{"compound": "CrIr₃ intermetallic", "space_group": "#221", "system": "vanadium atom occupying a chromium lattice site, 1 of 8 replaced", "method": "HSE06", "remark": "doubtful: it includes the strain energy of another functional's geometry", "substitution energy [eV]": -1.3}
{"compound": "Ge₃HfO₈", "space_group": "#12", "system": "Ga(Ge) (site 2 of 2), 1 of 9 replaced", "method": "PET-OMat-S (machine-learned potential)", "substitution energy [eV]": 0.9}
{"compound": "Li₂Ba₂ZrS₅ (lithium barium zirconium sulfide)", "space_group": "#12", "system": "Zn(Li), 1 of 6 replaced", "method": "PBEsol", "substitution energy [eV]": 1.0}
{"compound": "211 MAX phase AlCV₂", "system": "S(C), 1 of 8 replaced", "method": "r2SCAN", "substitution energy [eV]": 1.6}
{"compound": "Ba2ScSbO6", "space_group": "Fm-3m", "system": "Ge substituting for Sb, 1 in 4", "method": "r2SCAN+rVV10", "remark": "doubtful: it includes the strain energy of another functional's geometry", "substitution energy [eV]": 2.0}
{"compound": "NiS₂ (nickel sulfide)", "system": "Ir(Ni) in a sheet, 1 of 8 replaced", "method": "LDA", "remark": "doubtful: it includes the strain energy of another functional's geometry", "substitution energy [eV]": 1.3}
{"compound": "MgAg₂TiS₄ (magnesium silver titanium sulfide)", "space_group": "#82", "system": "P(S), 1 of 16 replaced", "method": "r2SCAN", "substitution energy [eV]": 2.5}
{"compound": "Y₆Pt₁₃Ga₄ intermetallic", "space_group": "#229", "system": "Ni(Pt) (next to 6 Y), 1 of 26 replaced", "method": "PBEsol", "substitution energy [eV]": 1.9}
{"compound": "SeTe₅Zn₆", "space_group": "#25", "system": "Al(Zn) (site 1 of 4), 1 of 12 replaced", "method": "PBEsol", "remark": "doubtful", "substitution energy [eV]": 1.0}
{"compound": "Cr3Si-type Nb₃Rh", "system": "Li(Rh), 1 of 8 replaced", "method": "r2SCAN", "substitution energy [eV]": 2.8}
{"compound": "Nb₃Mo₃PtAl intermetallic", "space_group": "#146", "system": "Zn(Al), 1 of 4 replaced", "method": "PET-MAD-S 1.6 (machine-learned potential)", "substitution energy [eV]": 1.1}
{"compound": "Ba₃BrInSe₄", "space_group": "#69", "system": "I(Br), 1 of 4 replaced", "method": "rev-vdW-DF2", "remark": "doubtful: it includes the strain energy of another functional's geometry", "substitution energy [eV]": 0.8}
{"compound": "Hf2Cr3Si", "space_group": "P63/mmc", "system": "La substituting for Hf, 1 in 12", "method": "optB88-vdW", "remark": "doubtful: it includes the strain energy of another functional's geometry", "substitution energy [eV]": 2.7}
{"compound": "Ge₂NiSi₂Ti₃", "space_group": "#6", "system": "Mn(Ni), 1 of 4 replaced", "method": "MACE-MPA-0 (machine-learned potential)", "substitution energy [eV]": 0.2}
{"compound": "Al₂As₆BGa₃", "space_group": "#1", "system": "Hg(Al) (site 1 of 2), 1 of 4 replaced", "method": "r2SCAN+rVV10", "substitution energy [eV]": 2.1}
{"compound": "Ga₂HgSe₃Te", "space_group": "#1", "system": "Ag(Hg), 1 of 5 replaced", "method": "PBEsol", "remark": "doubtful", "substitution energy [eV]": 0.8}
{"compound": "FeCoPtNi₅ intermetallic", "space_group": "#123", "system": "Pb(Pt), 1 of 4 replaced", "method": "r2SCAN", "substitution energy [eV]": 1.6}
{"compound": "ScZr₃Sn₂ intermetallic", "space_group": "#115", "system": "Si(Sn), 1 of 8 replaced", "method": "HSE06", "substitution energy [eV]": -0.4}
{"compound": "YB₄ (yttrium boride)", "space_group": "#127", "system": "Al(B) (site 1 of 3), 1 of 32 replaced", "method": "HSE06", "substitution energy [eV]": 5.3}
{"compound": "Al₆As₃In₂Sb₅", "space_group": "#160", "system": "Te(Sb) (site 5 of 5), 1 of 15 replaced", "method": "PET-MAD-S 1.6 (machine-learned potential)", "substitution energy [eV]": -0.4}
{"compound": "Hg₂MgSTe₂", "space_group": "#8", "system": "P(Te) (next to 3 Hg and 1 Mg), 1 of 12 replaced", "method": "PBEsol", "substitution energy [eV]": 1.2}
{"compound": "Hg₅Zn₂Te₇ (mercury zinc telluride)", "space_group": "#22", "system": "Al(Hg) (site 1 of 3), 1 of 10 replaced", "method": "PBEsol", "remark": "doubtful: it relaxed to a cell whose proportions differ from the given one's by over 8%", "substitution energy [eV]": 0.0}
{"compound": "InSbTe₂", "space_group": "#160", "system": "Bi(Te) (site 1 of 2), 1 of 14 replaced", "method": "PET-OMAD-S (machine-learned potential)", "substitution energy [eV]": 0.4}
{"compound": "PbS (lead sulfide)", "space_group": "#11", "system": "Al(Pb) (6-fold site), 1 of 16 replaced", "method": "WC", "remark": "doubtful: it includes the strain energy of another functional's geometry", "substitution energy [eV]": -0.3}
{"compound": "YAu2", "space_group": "I4/mmm", "system": "Cd substituting for Au, 1 in 18", "method": "r2SCAN+D3(BJ)+SOC", "remark": "doubtful: it includes the strain energy of another functional's geometry", "substitution energy [eV]": 0.8}
{"compound": "gittinsite (CaO₇Si₂Zr)", "system": "Ge(Si), 1 of 6 replaced", "method": "HSE06", "remark": "doubtful: it includes the strain energy of another functional's geometry", "substitution energy [eV]": 3.6}
{"compound": "MoS₂Se₄Te₂W₃", "space_group": "#156", "system": "As(Se) (site 3 of 4), 1 of 12 replaced", "method": "HSE06+D3(BJ)", "remark": "doubtful: it includes the strain energy of another functional's geometry", "substitution energy [eV]": 1.5}
{"compound": "Cr3Ni", "space_group": "Pm-3n", "system": "Pt substituting for Ni, 1 in 8", "method": "PET-OMat-S (machine-learned potential)", "substitution energy [eV]": -0.2}
{"compound": "pyrite-type SnO2", "space_group": "Pa-3", "system": "P substituting for Sn, 1 in 8", "method": "HSE06", "substitution energy [eV]": 2.4}
{"compound": "ZnMoO4", "space_group": "P2/c", "system": "Sn substituting for Mo, 1 in 4", "method": "HSE06", "substitution energy [eV]": 5.9}
{"compound": "VZn7", "space_group": "Fm-3m", "system": "Hg substituting for Zn (next to 12 Zn), 1 in 28", "method": "PBEsol", "remark": "doubtful", "substitution energy [eV]": 0.6}
{"compound": "P₄PtSi₄", "space_group": "#1", "system": "Ga(Si) (site 4 of 4), 1 of 16 replaced", "method": "HSE06", "substitution energy [eV]": -0.1}